Calculations on VPt3Se4Te4 (space group P3m1, trigonal) (spins alternating (0001) planes) with rVV10 yield a magnetic moment per atom of 0.0 μ_B/atom.
Calculations on Fe13Ga3 (space group Amm2) (at 10 GPa) with SCAN yield a magnetic moment per atom of 2.0 μ_B/atom.
Calculations on CrFeIr2 (space group Pmmm, orthorhombic) (+3% biaxial strain in the (001) plane, other dimensions held) with HSE06 (remark: doubtful: the run may have ended in a false, metastable or unconverged electronic or spin state) yield a magnetic moment per atom of 1.0 μ_B/atom.
Calculations on Ti5Cu6Al (space group Immm, orthorhombic) (+1.6% biaxial strain in the (010) plane) with HSE06 yield a magnetic moment per atom of 0.4 μ_B/atom.